First-principles data

dissociative attachment of a free electron to an isolated PdBr molecule producing Pd and Br⁻; B2GP-PLYP-D3(BJ)//ωB97X-D3(BJ) (remark: not checked against measurements); thermochemical threshold energy at 0 K -0.90 eV